Simulation summary

SevenNet-l3i5 (machine-learned potential) predicts that a NbWGe2Si2(100) slab (#12) (4.1 Å film) has a specific surface energy of 0.85 J m-2.